compound & system & method & remark & energy cost of removing a neutral hafnium atom with all atomic positions fixed [eV] \\
\hline
hydroxylated monoclinic HfO2(001), with 7.6 bridging OH per nm², then modified (OH replaced by F: 0.9 per nm²) & recoil ejection of Hf from the surface, outward normal kick, Hf site with 5 Hf-O and 1 Hf-F bonds to the surface, 1.75 Å down from the uppermost atom, 1.06 nm² surface cell at 0 K & RPBE on r²SCAN geometries & not checked against measurements & 22.47 \\